Simulation summary

1. Ru(0001), with a full layer of H in fcc hollows, surface Ru atom (bonded to 3 H and 9 Ru, and to N of the adsorbate; 0.3 Å above the adsorbate-free surface's top heavy atom) beside intact adsorbed NO, coverage 0.99 per nm²: RPBE ΔSCF on r²SCAN+rVV10 geometries (remark: a bond of the surface opens) Ru 3d5/2 XPS peak position on a Fermi-referenced binding-energy scale calibrated with one measured line 280.07 eV, Ru 3d5/2 chemical shift referenced to the substrate's own Ru 3d5/2 line 0.07 eV